## Ag3Pd3InSb (No. 44)
MS-PBEl results
remark: doubtful: the cell and its end members may not have kept one structure
energy of mixing from Ag6InSb and Pd6InSb in the I4/mmm structure: -59.53 meV/atom